Computed values

Formula	Space group	Theory	Remark	Formation enthalpy [eV/atom]
MgAuAgIn	F-43m, #216	SCAN	-	-0.4
HfNb3S6Te2	P3m1, #156	vdW-DF3-opt2	-	-1.1
CsK2InCl6	R3, #146	AM05	doubtful: it includes the strain energy of another functional's geometry	-1.6
SrTaO2	C2/m, #12	PBEsol	-	-1.9
MnPd2Pt	P4/mmm	r²SCAN	-	-0.4
In2B3P4As	R3m, #160	WC	doubtful: it includes the strain energy of another functional's geometry	-0.1
In2NP	P3m1, #156	BEEF-vdW	-	0.1
Al3InPAs3	Cm, #8	PBEsol	-	-0.2
ZnCdGe2As4	I-4, #82	PET-OMat-S (machine-learned potential)	-	-0.1
WCu2Ni	P4/mmm, #123	HSE06	-	0.6
ZnCd2SSe2	P3m1, #156	LDA	-	-0.5
CsCaBN2	I-4m2	PET-MAD-S 1.6 (machine-learned potential)	-	-0.6
CsCuC2	P42/mmc	r2SCAN-L	-	0.1
Co4FeNi3	Im-3m, #229	PBEsol	-	0.1
BeZn3Se4	Pm, #6	r²SCAN	-	-0.8
LuScO2	R-3m	SevenNet-l3i5 (machine-learned potential)	-	-3.0
YAgIn5	P4/mmm	PBEsol	-	-0.3
Ca2AgIn	P4/mmm, #123	PET-MAD-S 1.6 (machine-learned potential)	-	-0.4
ScAlGe	P-62m, #189	rSCAN	-	-0.6
Zn2ScAl3O8	R-3m, #166	LDA	-	-3.0
PSeCl	R3m, #160	rev-vdW-DF2	-	-0.3
MnFe2In	Fm-3m, #225	PBEsol	not the ground state	0.3
MgMoN2	P63mc, #186	LDA	doubtful: it includes the strain energy of another functional's geometry	-1.0
YCuNiB2C	I-4m2, #119	PBEsol	-	-0.4